Computed values

Ti2Co2GeSi in Pmn21, No. 31 was studied in DFT (PBE), where its volume equals 13.5 Å³/atom.